Simulation summary

| Crystal | Functional | Remark | Rate per path of hopping on the terrace (250 °C) [s⁻¹] | Rate per path of hopping on the terrace (400 °C) [s⁻¹] |
|---|---|---|---|---|
| a single Al adatom at an A step (with a square microfacet) of Zr(0001) | transition-state theory on RPBE with PBEsol's prefactor | the same calculation in r2SCAN+rVV10 missed its lab check on barriers; the program warned about an electronic state; the slab's magnetism may be an artefact; only a scale, as the barrier is under 3 kT | 2.6e+11 | 4.7e+11 |